Simulation summary

At the r2SCAN level, ordered CuAl<sub>0.5</sub>Ga<sub>0.5</sub>S<sub>0.5</sub>Te<sub>1.5</sub> in #1 shows an electron effective mass of 0.26 m_0.
At the r2SCAN+D3(BJ)-ATM level, ordered Cs<sub>0.5</sub>Rb<sub>0.5</sub>LiHgSe<sub>2</sub> in #35 shows an electron effective mass of 0.42 m_0.
According to vdW-DF-cx, BiSbSe<sub>2</sub>Te in #11 has an electron effective mass of 0.11 m_0.
According to PBEsol, CsVOBrCl<sub>3</sub> in #1 (remark: doubtful) has an electron effective mass of 2.29 m_0.
At the PBEsol level, TiSiC<sub>2</sub> in #156 (remark: doubtful) shows an electron effective mass of 0.26 m_0.
According to r2SCAN, MgPb<sub>4</sub>TeS<sub>3</sub>Se in #8 has an electron effective mass of 0.24 m_0.
According to r2SCAN, ordered Zn<sub>0.5</sub>Hg<sub>0.5</sub>Te<sub>0.5</sub>Se<sub>0.5</sub> in #8 (remark: doubtful: the gap is so narrow that the bands may be inverted) has an electron effective mass of 0.04 m_0.
At the r2SCAN level, magnesium tin nitride in #141 shows an electron effective mass of 0.20 m_0.
According to rVV10, PTeS<sub>2</sub> in #1 has an electron effective mass of 0.36 m_0.
According to r2SCAN, MgMn<sub>3</sub>OTe<sub>3</sub> in #5 has an electron effective mass of 0.44 m_0.
At the LDA level, Ga4P2AsSb in P-42m (remark: doubtful: the gap is so narrow that the bands may be inverted) shows an electron effective mass of 0.04 m_0.
At the HSE06 level, FrYO<sub>2</sub> in #194 shows an electron effective mass of 0.40 m_0.
According to r2SCAN, Sr<sub>4</sub>Zr<sub>3</sub>PbO<sub>12</sub> in #229 has an electron effective mass of 0.37 m_0.
According to HSE06+D3(BJ), Lu<sub>3</sub>H<sub>3</sub>I<sub>2</sub>ClBr<sub>3</sub> in #8 (remark: doubtful) has an electron effective mass of 0.70 m_0.
According to PBEsol, HfAuAl in #216 has an electron effective mass of 0.31 m_0.
At the r2SCAN level, KSbTe2 in C2/c shows an electron effective mass of 0.40 m_0.
According to PBEsol, ScGe<sub>2</sub>SbS<sub>5</sub> in #8 has an electron effective mass of 0.22 m_0.
According to r2SCAN, Pb<sub>3</sub>Cd<sub>2</sub>S<sub>5</sub> in #166 (remark: doubtful) has an electron effective mass of 0.25 m_0.
According to PBEsol, LiTa<sub>2</sub>NbO<sub>8</sub> in #5 (remark: doubtful: the cell isn't fully relaxed) has an electron effective mass of 1.34 m_0.
According to r2SCAN, RbCdIrBr<sub>5</sub>Cl in #1 (remark: doubtful) has an electron effective mass of 3.18 m_0.
At the HSE06 level, In<sub>2</sub>Ga<sub>5</sub>As<sub>6</sub>Sb in #160 (remark: doubtful: the gap is so narrow that the bands may be inverted) shows an electron effective mass of 0.03 m_0.
At the TASK level, CsRbAgSb in #40 shows an electron effective mass of 0.65 m_0.
At the HSE06 level, In3Al2GaN6 in C2/m (remark: doubtful) shows an electron effective mass of 0.30 m_0.
According to r2SCAN, HfZr<sub>2</sub>SiO<sub>8</sub> in #111 has an electron effective mass of 2.30 m_0.